Calculated properties

Formula	Symmetry	Method	Remark	Highest Γ-point phonon frequency [cm^-1]
PtSiZn	F4̄3m	PET-MAD-S 1.6 (machine-learned potential)	without LO-TO splitting	223
CsH₂K₄RbTe₂	I4/mmm	r²SCAN+D3(BJ)-ATM	without LO-TO splitting	908
Mn₃V	Pm3̄m	DFT (LDA)	without LO-TO splitting	383
LaMoN₂	P4/mmm	vdW-DF-C09	without LO-TO splitting	593